{"compound": "tetragonal KLu₂Te₆", "space_group": "P4mm", "method": "r2SCAN+rVV10", "calculated VBM–CBM gap [eV]": 0.0}
{"compound": "orthorhombic AgHg₂GaTe₄", "space_group": "Pmn2₁", "method": "r2SCAN with spin-orbit coupling", "r²SCAN conduction-band-edge Rashba constant [eV Å]": 0.96, "proportion of conduction band edge spin polarization along one axis, r2SCAN meta-GGA [%]": 74, "overall proportion of CBM spin polarization along one axis from r2SCAN [%]": 74, "valley splitting energy at the top of the valence band with the r2SCAN meta-GGA [meV]": 0.000}
{"compound": "monoclinic Rb₂Nb₂OSe₅", "space_group": "P2₁", "method": "r2SCAN+rVV10, at 0 K, by one route", "Psp [μC cm⁻²]": 27.5}
{"compound": "rhombohedral Ni₃Hg₂S₂", "space_group": "R3̄m", "method": "r2SCAN meta-GGA", "ΔHf [eV per atom]": -0.3}
{"compound": "Lu2Ir2Te", "space_group": "R-3m", "method": "r2SCAN meta-GGA", "volumetric mass density [g/cm3]": 12.11, "E_compound − E_competing phases [meV/atom]": 59, "cohesion energy [eV per atom]": 6.12, "DOS at the Fermi level [per eV per atom]": 0.30}
{"compound": "triclinic Sr₃Au₂O₆", "space_group": "P1", "method": "r2SCAN meta-GGA", "volumetric mass density [g/cm3]": 6.82, "E_compound − E_competing phases [meV/atom]": 135, "cohesion energy [eV per atom]": 4.42}
{"compound": "rhombohedral CdNiBr₄", "space_group": "R3̄m", "method": "HSE06 hybrid DFT", "calculated lowest direct bandgap [eV]": 3.63}
{"compound": "pyrite ferrous disulfide", "space_group": "Pa3̄", "method": "DFT-LDA", "TD-DFT optical penetration depth δp at λ = 30.4 nm [nm]": 50.7, "TD-DFT optical penetration depth δp at λ = 58.4 nm [nm]": 6.8, "reflectivity at 30.4 nm (TDDFT) [%]": 0.65, "reflectivity at 58.4 nm (TDDFT) [%]": 34.1, "ratio of the absorption depth at 30.4 nm to that at 58.4 nm": 7.5}
{"compound": "Rh6PbSbAs3", "space_group": "P-6m2", "method": "r2SCAN with spin-orbit coupling", "r2SCAN average energy separation of spin-split bands at the Fermi level [meV]": 47}
{"compound": "tetragonal cadmium telluromolybdate (CdMoTeO₆)", "space_group": "P4̄2₁m", "method": "r2SCAN+rVV10", "pressure dependence of the mean index of refraction d⟨n⟩/dP [10⁻³ per GPa]": 14.42, "largest stress-optical coefficient [per TPa]": 24.8, "maximum M2 (longitudinal acoustic mode) [10⁻¹⁵ s³/kg]": 26.8, "highest value of the Brillouin figure n⁷p²/(ρv) [10⁻⁹ m² s/kg]": 395.2}
{"compound": "hexagonal Hf₃Hg₂B₄", "space_group": "P6̄m2", "method": "r2SCAN+rVV10", "hyperbolic bandwidth [eV]": 0.00, "C* (CIE L*C*h)": 3, "lightness L*": 78, "a*": 0.00, "b*": 3, "minimum plasma energy over polarizations [eV]": 1.61}
{"compound": "cubic Ag₇BiO₈", "space_group": "Fm3̄m", "method": "r2SCAN meta-GGA", "calculated VBM–CBM gap [eV]": 0.0}
{"compound": "rhombohedral RbKPb₂O₃", "space_group": "R32", "method": "a calculation of effective masses (r2SCAN on HSE06's structure, without spin-orbit coupling)", "r²SCAN mean hole effective mass mh* [m₀]": 0.50, "DOS effective mass of electrons mde [m₀]": 0.79, "electron effective mass in the lightest direction [m₀]": 0.49, "maximum directional electron effective mass [m₀]": 0.75, "energy separation to the next conduction band at the CBM [eV]": 0.35, "m*_DOS,h [m₀]": 0.50}
{"compound": "hexagonal YbMgGa₄", "space_group": "P6̄m2", "method": "GGA-PBEsol", "twice the first moment of the Eliashberg function α²F(ω) [meV²]": 54, "logarithmically averaged phonon energy ħω_log [meV]": 13.0}
{"compound": "Na3BO3", "space_group": "P21/c", "method": "PBEsol, of the electrons alone, at long wavelengths", "RI": 1.584, "birefringence": 0.083}
{"compound": "orthorhombic Ba₃TiNb₂O₁₀", "space_group": "Cmcm", "method": "r2SCAN, of the electrons alone, at long wavelengths", "RI": 2.259, "birefringence": 0.120}
{"compound": "AlGeTe", "space_group": "R-3m", "method": "r2SCAN+D4", "ΔHf [eV per atom]": -0.3}
{"compound": "MoO3-II", "space_group": "P21/m", "method": "r2SCAN+D4", "volumetric mass density [g/cm3]": 4.76, "E_compound − E_competing phases [meV/atom]": 26, "experimental value": "MoO3 (molybdite, Pnma): density = 4.71 g/cm³ (299 K, X-ray density)"}
{"compound": "orthorhombic BiAuO₃", "space_group": "Pnma", "system": "temperature: 300", "method": "r2SCAN meta-GGA", "four-phonon contribution to the total scattering rate of heat-carrying phonons at 300 K (BTE, r2SCAN) [%]": 9, "κ-weighted median phonon MFP (r2SCAN, BTE, 300 K) [nm]": 34.9}
{"compound": "cubic NaCdSb", "space_group": "F4̄3m", "method": "GGA-PBEsol", "PBEsol (∂P/∂T)_V at 300 K [MPa/K]": 2.21, "adiabatic dT/dP at T = 300 K (DFT-PBEsol) [K/GPa]": 12.6}
{"compound": "orthorhombic KNa₄In₂", "space_group": "Pmmn", "method": "r2SCAN+rVV10", "net spin moment [μB/atom]": 0.0}
{"compound": "cubic ThMnRh₂", "space_group": "Fm3̄m", "method": "r2SCAN meta-GGA", "net spin moment [μB/atom]": 1.2}
{"compound": "rhombohedral InCrO₃", "space_group": "R3c", "method": "r2SCAN+U", "ΔHf [eV per atom]": -2.1}
{"compound": "orthorhombic Cu₂Te₂I", "space_group": "Immm", "method": "r2SCAN+rVV10", "net spin moment [μB/atom]": 0.0}
{"compound": "matlockite-type bismuth(III) oxychloride", "method": "the Wannier-Mott model (on r2SCAN's masses and permittivity)", "exciton radius in the hydrogenic Wannier-Mott model [Å]": 9.1, "Wannier–Mott exciton Rydberg energy Ry* [eV]": 0.143}
{"compound": "tetragonal Mg₅Pd", "space_group": "P4/mmm", "method": "r2SCAN meta-GGA", "hyperbolic bandwidth [eV]": 0.00, "C* (CIE L*C*h)": 2, "lightness L*": 95, "a*": 1, "b*": 2, "minimum plasma energy over polarizations [eV]": 6.40}
{"compound": "NaCaVO4", "space_group": "Cmcm", "method": "r2SCAN meta-GGA", "net spin moment [μB/atom]": 0.0}
{"compound": "rhombohedral BeB₂O₄", "space_group": "R3̄", "method": "HSE06 hybrid DFT", "calculated VBM–CBM gap [eV]": 9.6}
{"compound": "rhombohedral PbBi₂Po₂S₂", "space_group": "R3̄m", "method": "optB86b-vdW", "average volume per atom [Å3/atom]": 31}
{"compound": "monoclinic Ag₂PdI₆", "space_group": "C2/m", "method": "r2SCAN, of the electrons alone, at long wavelengths", "birefringence": 1.597, "RI": 3.016}
{"compound": "tetragonal Au₄Si", "space_group": "I4̄2m", "method": "r2SCAN meta-GGA", "average volume per atom [Å3/atom]": 18}
{"compound": "orthorhombic KPtSi", "space_group": "Pnma", "method": "GGA-PBEsol", "net spin moment [μB/atom]": 0.0}